Computed values

## Rb2Na2CeS4 in C2/m
r²SCAN+rVV10 results
dNN(Na–S): 2.63 Å
dNN(Ce–S): 2.75 Å
dNN(Rb–S): 3.32 Å

## monoclinic MgTi4Se8 in C2/m
DFT (r2SCAN) results
second-order elastic constant C44: 21.0 GPa
second-order elastic constant C55: 19.0 GPa
second-order elastic constant C66: 44.1 GPa
second-order elastic constant C15: 1.5 GPa
second-order elastic constant C25: -3.9 GPa
second-order elastic constant C35: 0.4 GPa

## CdSO4·H2O in P21/c
hybrid DFT (HSE06) results
calculated band gap Eg: 5.62 eV

## Ag3ZnIn in P-1
DFT (r2SCAN) results
dNN(Ag–Zn): 2.65 Å
dNN(Ag–In): 2.91 Å

## tetragonal Sr4SiAs4 in P4_2/nmc
r²SCAN+rVV10 results
bulk/shear modulus ratio: 1.61
longitudinal wave speed cL: 4.47 km/s
transverse sound velocity: 2.61 km/s
mean sound velocity vm: 2.89 km/s
θD: 282 K
κ_min: 0.58 W m-1 K-1

## monoclinic VTeF2 in P2/c
hybrid DFT (HSE06) results
size of the largest magnetic moment inside any vanadium atomic sphere: 2.26 Bohr magnetons

## tetragonal Ca3ScSe4 in P4/mmm
DFT (r2SCAN) results
average Bader volume of Ca: 13.4 Å³
average Bader volume of Sc: 12.9 Å³
average Bader volume of Se: 35.6 Å³

## tetragonal HfAgZn in P4/nmm
DFT (r2SCAN) results
interband ε2 at 3 eV: 12
interband ε2 at 5 eV: 9.9

## monoclinic TmP5O14 in C2/c
DFT (r2SCAN) results
ΔEf: -2.55 eV per atom

## monoclinic CH8N3O3P in P2_1
r²SCAN+rVV10 results
average Bader volume of C: 4.5 Å³
average Bader volume of H: 3.4 Å³
average Bader volume of P: 3.8 Å³
average Bader volume of O: 17.8 Å³
average Bader volume of N: 17.5 Å³

## orthorhombic NaAuSn in Pnma
DFT (r2SCAN) results
unscreened plasma frequency: 4.04 eV
rms Fermi velocity ⟨v_F²⟩^(1/2): 8.06 ×10⁵ m/s
resistivity–mean free path product (ρλ): 25.4 ×10⁻¹⁶ Ω m²
minimum unscreened plasma frequency: 3.16 eV
Drude plasma energy (maximum over directions): 4.49 eV
ρλ product along the best axis: 20.5 ×10⁻¹⁶ Ω m²

## monoclinic ordered Cu2Hg0.6Zn0.4SnS4 in C2
DFT (r2SCAN) results
electron band mass: 0.07 mₑ

## tetragonal Na2Ca2F7 in P-4m2
DFT (r2SCAN) results
total magnetic moment per atom: 0.09 μB/atom

## rhombohedral PuI2F in R3m
r²SCAN+rVV10 results
EFG tensor eigenvalue Vzz for F: -6.78 ×10²¹ V/m²
η of the EFG at F: 0.00

## monoclinic GeSeF in C2/m
r²SCAN+SOC results
spin-orbit-induced spin splitting in the valence band: 0.00 meV
k-linear spin-splitting coefficient of the valence band: 0.00 eV Å
spin splitting ΔCB: 0.00 meV
k-linear conduction-band spin-splitting coefficient: 0.00 eV Å

## triclinic BaSnH2Cl8 in P-1
r²SCAN+rVV10 results
dNN(H–Cl): 1.34 Å
dNN(Sn–Cl): 2.41 Å
dNN(Ba–Cl): 3.05 Å

## monoclinic ordered LaSn0.5Ge0.5 in P2_1/m
DFT (r2SCAN) results
Sn 5p orbital occupancy per atom: 2.7
occupied Sn 5p band center relative to the Fermi level: -2.14 eV
Ge 4s orbital occupancy per atom: 1.4
occupied Ge 4s band center relative to the Fermi level: -8.23 eV
Ge 4p orbital occupancy per atom: 2.8
occupied Ge 4p band center relative to the Fermi level: -2.16 eV

## C5H9CdClN2S3 in P-1
r²SCAN+rVV10 results
N 2p orbital occupancy per atom: 3.8
occupied N 2p band center relative to the valence band maximum: -3.21 eV
H 1s orbital occupancy per atom: 0.6
occupied H 1s band center relative to the valence band maximum: -5.52 eV
Cd 4d orbital occupancy per atom: 10
occupied Cd 4d band center relative to the valence band maximum: -7.01 eV

## RbKSc2Br8 in R-3
r²SCAN+rVV10 results
magnitude of CQ(K): 0.261 MHz
maximum potassium nuclear quadrupole resonance (NQR) frequency: 0.130 MHz
EFG tensor eigenvalue Vzz for Sc: 0.28 ×10²¹ V/m²
η of the EFG at Sc: 0.00
magnitude of CQ(Sc): 1.51 MHz
maximum scandium nuclear quadrupole resonance (NQR) frequency: 0.323 MHz

## HfTaCN in R3m
DFT (r2SCAN) results
mean Bader effective charge QB of Hf: 2.05 e
mean Bader effective charge QB of Ta: 1.99 e
mean Bader effective charge QB of C: -2.15 e
mean Bader effective charge QB of N: -1.89 e

## triclinic C22H24N4O10 in P-1
r²SCAN+rVV10 results
conduction-band density-of-states effective mass: 3.0 mₑ
conduction-band effective DOS at 300 K: 1.3e+20 cm^-3
energy distance from the lowest conduction band to the next: 0.85 eV
effective mass of holes: 18 mₑ
valence-band density-of-states effective mass: 15 mₑ
Nv at 300 K: 1.5e+21 cm^-3

## cubic Ba4LaSn3O12 in Im-3m
DFT (r2SCAN) results
interband ε2 at 0.5 eV: 3.0
interband ε2 at 0.75 eV: 2.7
interband ε2 at 1 eV: 0.64
interband ε2 at 1.25 eV: 0.55
interband ε2 at 1.5 eV: 0.51
interband ε2 at 2 eV: 0.18

## orthorhombic KPbCl3 in Cmcm
r²SCAN+rVV10 results
EFG tensor eigenvalue Vzz for K: -0.52 ×10²¹ V/m²
η of the EFG at K: 0.75
magnitude of CQ(K): 0.761 MHz
maximum potassium nuclear quadrupole resonance (NQR) frequency: 0.415 MHz
EFG tensor eigenvalue Vzz for Pb: 4.09 ×10²¹ V/m²
η of the EFG at Pb: 0.95

## orthorhombic Rb5Au2OCl in Immm
r²SCAN+rVV10 results
EFG tensor eigenvalue Vzz for O: -2.69 ×10²¹ V/m²
η of the EFG at O: 0.01
magnitude of CQ(O): 1.66 MHz
maximum oxygen nuclear quadrupole resonance (NQR) frequency: 0.499 MHz
EFG tensor eigenvalue Vzz for Cl: 1.54 ×10²¹ V/m²
η of the EFG at Cl: 0.21